Calculated properties

| Crystal | Space group | Case | Theory | Result |
|---|---|---|---|---|
| Co2CuSc4(0001) | R-3m | 21.1 Å thick film | PBEsol | work function 2.81 eV |
| Hf2S7SeSn2 | P3m1 | V_Hf⁰ (site 1 of 2), calculated in a cell of 36 atoms | r2SCAN+D3(BJ) | average outward displacement of the defect's nearest neighbors -0.225 Å; maximum change in position of a host atom 0.838 Å |
| Al2CuRh3 | P4/mmm | Si_Al, 1 of 8 replaced | r²SCAN | ΔE_sub 0.22 eV |
| CrPt7 | Fm-3m | Fe_Pt (next to 12 Pt), doped with 14.3% iron | mBEEF | near-Fermi-level density of states (DOS, window half-width ≈ 0.4 eV) 0.889 states/eV per atom; spin polarization ratio near the Fermi energy 15.45 %; net spin magnetic moment per cell 7.621 μB; maximum atom-resolved spin moment 3.547 μB |
| Mg14SiSb | P-6m2 | neutral O interstitial, 32-atom cell | r²SCAN | maximum change in position of a host atom 0.184 Å |
| Nb2AlC MAX phase | P63/mmc | F substituting for C, 1 in 8 | PBEsol | ΔE_sub 0.84 eV |
| Ni2RuW(100) | I4/mmm | 3.6 Å thick film | WC | near-Fermi-level density of states (DOS, window half-width ≈ 0.2 eV) 0.922 states/eV per atom |
| AsC2Hf4Se | P-6m2 | - | PET-OMAD-S (machine-learned potential) | lowest optical phonon frequency at Γ (imaginary shown as negative) 76.79 cm-1 |
| Ag4BaSb2(100) | P42/mnm | 12.7 Å thick film | vdW-DF2 | near-Fermi-level density of states (DOS, window half-width ≈ 0.2 eV) 0.283 states/eV per atom |
| FeGaSc4 | - | slab cut parallel to the (010) plane, roughly 12 angstroms thick, using the ordered phase's crystallographic axes | r²SCAN | near-Fermi-level density of states (DOS, window half-width ≈ 0.2 eV) 0.917 states/eV per atom |
| CNaNpO5(100) | Pmn21 | 4.9 Å thick film | MACE-MPA-0 (machine-learned potential) | γ_surf 0.67 J/m² |
| Au2RuZr | P4/mmm | N_i⁰, calculated in a cell of 32 atoms | r²SCAN | maximum change in position of a host atom 0.198 Å |
| AgPd4Sr | F-43m | Zr_Sr, 1 of 4 replaced | PBEsol | near-Fermi-level density of states (DOS, window half-width ≈ 0.4 eV) 0.638 states/eV per atom |
| Al3CoIrRh(110) | P4mm | 6.2 Å thick film | HSE06 | near-Fermi-level density of states (DOS, window half-width ≈ 0.2 eV) 0.243 states/eV per atom; spin polarization ratio near the Fermi energy -22.60 %; maximum atom-resolved spin moment 1.734 μB |
| Zn3RuOs2F18 | P3 | - | PBEsol | enthalpy of formation -1.83 eV/atom |
| TaW7 | Pm-3 | - | rev-vdW-DF2 | near-Fermi-level density of states (DOS, window half-width ≈ 0.4 eV) 0.555 states/eV per atom |